First-principles data

We ran DFT-r2SCAN on KNaSb2O4 (space group C2) (remark: doubtful: the cell and its end members may not have kept one structure) and found that its E_mix (ref. KSbO2 and NaSbO2, both C2/c) is 13.76 meV/atom.